α-cristobalite SiO<sub>2</sub>(101) surface with a single-silanol density of 4.9 nm⁻², reaction O-H* + O-HfCl3* → (O)2HfCl2* + HCl (later ligand exchange; following O-H* + HfCl4 → O-HfCl3* + HCl; the grafted Hf is bonded to one O and one OH of the surface), 1.63 nm² cell by rev-vdW-DF2//r2SCAN+rVV10 (remark: r2SCAN+rVV10 missed its lab check on barriers) -> activation energy E<sub>a</sub> 0.62 eV, E<sub>a</sub>,rev (from adsorbed products) 0.15 eV, overall barrier height, largest energy difference between any state and a later, higher one, counting desorption 0.63 eV
H/Si(001)-(2×1), H-covered everywhere but the reaction site, reaction GeH3* → GeH* + H2(g) (elimination from an adsorbed fragment; the group's H leaves with one of its own H atoms) at the two atoms of one dimer (Si-GeH3 and Si-H), 2.36 nm² cell by HSE06-D3(BJ)//r2SCAN+rVV10 (remark: not checked against measurements; a higher saddle may lie on the way; the surface rearranged as it relaxed) -> activation energy E<sub>a</sub> 1.76 eV, E<sub>a</sub>,rev (from adsorbed products) 0.42 eV